Task: estimate the r²SCAN+rVV10 result for KMo3S3 (P63/m) (wavelength: 633, thickness: 10).
Answer: contrast of the reflectance between polarisations at 633 nm 8 points

Task: estimate the r²SCAN result for B2 ScRu (Pm-3m).
Answer: density 7.42 g/cm³ and states at Fermi level 0.74 per eV per atom
In experiments on it, the density is 7.4 g/cm³ (B2).